{"formula": "TiSi2", "sg": "Cmcm", "case": "migration of the tin interstitial, a < c < b", "xc": "r²SCAN", "m_Sn, lowest-energy state [Bohr magnetons]": 0, "ΔV_rel (ground state) [Å3]": 30.4, "minimum Sn-Si distance in the ground state [Å]": 2.57, "minimum Sn-Ti distance in the ground state [Å]": 2.67}